{"formula": "hexagonal lanthanum oxide", "case": "complex of yttrium incorporated on the lanthanum sublattice and hafnium incorporated on the lanthanum sublattice, minimum-energy configuration at every charge state", "xc": "HSE", "remark": "the supercell may bias an open shell's anisotropy; a charge isn't stable at this strain; not checked against measurements", "transition level above the valence band top at +2% biaxial strain in the (001) plane (0/-1) [eV]": 4.673}
{"formula": "monoclinic (P21/c) ZrO2 with La on 6.25% of the cation sites, Sc on 6.25% of the cation sites and compensating vacancies on 3.12% of the O sites", "case": "stress-free, one quasi-random Zr28La2Sc2O62 cell", "xc": "DFT-LDA", "mean static permittivity (at fixed strain)": 20.0, "lowest principal static permittivity (at fixed strain)": 17.4, "middle principal static permittivity (at fixed strain)": 20.3, "highest principal static permittivity (at fixed strain)": 22.3}
{"formula": "solid Os(C5Me5)(C11H11) (C11H11 has SMILES Cc1ccc(C)[c-]2cccc12)", "case": "molecular crystal, SG P21/c, 4 f.u./primitive cell, hypothetical packing modeled on the Ru analog", "xc": "r²SCAN+rVV10//rev-vdW-DF2", "remark": "the same calculation in rev-vdW-DF2 missed its lab check on differences between like compounds", "static sublimation energy (no vibrations) [kJ/mol]": 128.1, "sublimation enthalpy at 298 K (estimated as the static energy minus 2RT) [kJ/mol]": 123.2}
{"formula": "HCl dissociation (HCl* → Cl* + H*) on IrSi(011) (b < a < c), Si terminated, at a P precoverage of 10.2 per nm²", "case": "A = 1.57 nm²", "xc": "RPBE//rev-vdW-DF2", "remark": "the surface itself rearranges", "activation barrier from the adsorbed reactant [eV]": 0.71, "energy of the transition state relative to the gas-phase reactant [eV]": 0.76, "energy of the transition state less that on the clean surface, both relative to the gas [eV]": 0.54}